Computed values

Mg14AlSb in P-6m2 by DFT (r2SCAN) → formation enthalpy 0.0 eV per atom
Zn2SiSe4 in I-4 by DFT (r2SCAN) → formation enthalpy -0.7 eV per atom